First-principles data

When chalcopyrite CuBS2 is calculated with vdW-DF-cx, the heat of formation is -0.4 eV/atom. We ran r²SCAN on cubic Pt2Li (Fd-3m) and found that its heat of formation is -0.5 eV/atom.